Simulation summary

C substituting for Si at the Σ5 (210)[001] symmetric tilt grain boundary in diamond-cubic Si (charge 0, one solute atom per 0.99 nm²) was studied in GGA-PBEsol (remark: not checked against measurements), where its min E$_{seg}$ vs. substitutional solute in bulk Si (E$_{seg}$ < 0: segregation favored) equals -0.38 eV.